Formula & System & Functional & Remark & Co 4s share of the orbital emptied by vertical ionization [%] & Co 3d share of the orbital emptied by vertical ionization [%] & Root-mean-square radius of the orbital emptied by vertical ionization [Å] \\
\hline
gaseous Co(NO) & name: nitrosylcobalt & ωB97M-V//ωB97X-D3(BJ) & a ground state's spin is unsure; spin-contaminated; lacks the spin-orbit correction & 51 & 42 & 1.4 \\